Within r²SCAN, L10 TiGa (P4/mmm) is found to have an elastic constant C13 of 92.70 GPa, an elastic constant C33 of 205.6 GPa, an elastic constant C44 of 116.8 GPa, a polycrystalline Poisson's ratio ν (Hill average) of 0.244, a longitudinal sound speed in the polycrystalline material of 6.073 km s⁻¹ and a transverse acoustic velocity v_T in polycrystalline form of 3.536 km s⁻¹. CoW4Sc9 (P63/mmc, #194) was studied in GGA-PBE, where its formation energy equals 0.1 eV/atom.